* N4 Nb3 V1 (space group R-3m, rhombohedral): r²SCAN N(E) within ~0.2 eV of E<sub>F</sub> 0.567 states/eV per atom
* Ca2 N2 W1 (space group C2/m, monoclinic): GGA-PBE calculated bandgap 0.0 eV
* Ag1 Cl5 Li4 (space group Immm, orthorhombic): GGA-PBE volume 18 Å3/atom
* Mn2S2Se, sheet, on the lattice of Ti2S2Se: GGA-PBEsol (remark: doubtful) net magnetic moment μ 1.6 μ_B/atom